polar Pca2₁ phase of ZrO2 with 12.5 cat.% Lu and 12.5 cat.% Ta, σ = 0, Zr24Lu4Ta4O64 SQS (one configuration), monodomain, direction 1 = longest axis, direction 3 = +P defined from the fluorite structure; DFT (LDA) (remark: not checked against measurements); e33: -1.72 C/m2; e31: -1.35 C/m2; e32: -1.58 C/m2; e15: -0.20 C/m2; e24: 0.79 C/m2
polar orthorhombic (Pca21) Hf0.5Zr0.5O2 with Sc on 6.25% of the cation sites and compensating vacancies on 1.56% of the O sites, (001) film at -3% biaxial strain, one quasi-random Hf15Zr15Sc2O63 cell, single domain, axis 1 the long one and 3 along the polarization as counted from fluorite; r2SCAN+rVV10 (remark: not checked against measurements; functionals disagree widely); e33: -0.34 C/m2
wurtzite AlN with Ca on 12.5% of the cation sites and Si on 12.5% of the cation sites, stress-free, one quasi-random Al36Ca6Si6N48 cell, single domain; hybrid DFT (HSE06) (remark: not checked against measurements); e33: 1.41 C/m2; e31: -0.52 C/m2; e15: -0.36 C/m2; effective piezoelectric stress coefficient e31,f of a clamped film: -1.00 C/m2
ZrO2:Ce (Pca2₁, Ce on 6.25% of cation sites), (001) film, -2% biaxial strain, Zr30Ce2O64 SQS cell, single domain, axis 1 = long axis, axis 3 ∥ P (fluorite reference); DFT (PBEsol) (remark: not checked against measurements); e33: -1.01 C/m2; e31: -0.71 C/m2; e32: -1.87 C/m2; e15: -0.01 C/m2; e24: 0.91 C/m2
B-substituted wurtzite Al0.67Sc0.33N (8.33% cation-site substitution), zero stress, single Al28Sc16B4N48 SQS, monodomain state; DFT (LDA) (remark: not checked against measurements); e33: 2.56 C/m2; e31: -0.91 C/m2; e15: -0.26 C/m2; effective piezoelectric stress coefficient e31,f of a clamped film: -2.80 C/m2
In-substituted wurtzite GaN (16.7% cation-site substitution), (0001) film, biaxial strain ε = +3%, one Ga40In8N48 quasirandom cell, no domain walls; r2SCAN+rVV10 (remark: not checked against measurements); e33: 1.30 C/m2; e31: -0.21 C/m2; e15: -0.18 C/m2; effective piezoelectric stress coefficient e31,f of a clamped film: -0.58 C/m2
polar orthorhombic (Pca21) HfO2 with Sc on 12.5% of the cation sites and compensating vacancies on 3.12% of the O sites, (001) film, -2% biaxial strain, Hf28Sc4O62 SQS cell, single domain, axis 1 = long axis, axis 3 ∥ P (fluorite reference); DFT (PBEsol) (remark: not checked against measurements); e33: -0.50 C/m2; e31: -0.19 C/m2; e32: -1.10 C/m2; e15: 0.14 C/m2; e24: 0.69 C/m2
polar orthorhombic (Pca21) HfO2 with Sr on 3.12% of the cation sites and compensating vacancies on 1.56% of the O sites, (111) film at 0% biaxial strain, one quasi-random Hf31SrO63 cell, single domain, axis 1 the long one and 3 along the polarization as counted from fluorite; DFT (PBEsol) (remark: not checked against measurements); e33: -1.32 C/m2; e31: -1.44 C/m2; e32: -1.48 C/m2; e15: -0.23 C/m2; e24: 0.59 C/m2
Sc-substituted wurtzite GaN (41.7% cation-site substitution), zero stress, single Ga28Sc20N48 SQS, monodomain state; DFT (LDA) (remark: not checked against measurements); e33: 2.11 C/m2; e31: -0.61 C/m2; e15: -0.26 C/m2; effective piezoelectric stress coefficient e31,f of a clamped film: -2.06 C/m2
polar orthorhombic (Pca21) Hf0.5Zr0.5O2 with Ce on 6.25% of the cation sites, (001) film at +2% biaxial strain, one quasi-random Hf15Zr15Ce2O64 cell, single domain, axis 1 the long one and 3 along the polarization as counted from fluorite; DFT (PBEsol) (remark: not checked against measurements); e33: -2.14 C/m2; e31: -2.81 C/m2; e32: -1.94 C/m2; e15: -0.52 C/m2; e24: 0.54 C/m2
wurtzite AlN co-doped with 12.5% Mg and 12.5% Zr on the cation sublattice, with the dopants filling adjacent basal planes one after another, monodomain state, Al36Mg6Zr6N48 cell at its equilibrium lattice parameters; DFT (PBEsol) (remark: not checked against measurements); e33: 1.40 C/m2; e31: -0.50 C/m2; e15: -0.48 C/m2; effective piezoelectric stress coefficient e31,f of a clamped film: -1.04 C/m2
Y-substituted wurtzite Al0.75Sc0.25N (8.33% cation-site substitution), (0001) film, biaxial strain ε = +3%, one Al32Sc12Y4N48 quasirandom cell, no domain walls; DFT (LDA) (remark: not checked against measurements); e33: 3.73 C/m2; e31: -0.81 C/m2; e15: -0.14 C/m2; effective piezoelectric stress coefficient e31,f of a clamped film: -4.33 C/m2
polar Pca2₁ phase of HfO2 with 3.12 cat.% La and 3.12 cat.% Ta, σ = 0, Hf30LaTaO64 SQS (one configuration), monodomain, direction 1 = longest axis, direction 3 = +P defined from the fluorite structure; DFT (r2SCAN) (remark: not checked against measurements); e33: -1.39 C/m2; e31: -2.10 C/m2; e32: -1.49 C/m2; e15: -0.32 C/m2; e24: 0.66 C/m2
wurtzite AlN with Ca on 16.7% of the cation sites and Hf on 16.7% of the cation sites, (0001) film at 0% biaxial strain, one quasi-random Al32Ca8Hf8N48 cell, single domain; DFT (PBEsol) (remark: not checked against measurements); e33: 1.85 C/m2; e31: -0.73 C/m2; e15: -0.33 C/m2; effective piezoelectric stress coefficient e31,f of a clamped film: -1.76 C/m2
polar orthorhombic (Pca21) ZrO2 with Te on 3.12% of the cation sites, stress-free, one quasi-random Zr31TeO64 cell, single domain, axis 1 the long one and 3 along the polarization as counted from fluorite; r2SCAN+rVV10 (remark: not checked against measurements); e33: -1.42 C/m2; e31: -1.63 C/m2; e32: -1.71 C/m2; e15: -0.25 C/m2; e24: 0.72 C/m2
In-substituted wurtzite Ga0.75Sc0.25N (2.08% cation-site substitution), zero stress, single Ga35Sc12InN48 SQS, monodomain state; r2SCAN+rVV10 (remark: not checked against measurements); e33: 1.51 C/m2; e31: -0.53 C/m2; e15: -0.28 C/m2; effective piezoelectric stress coefficient e31,f of a clamped film: -1.20 C/m2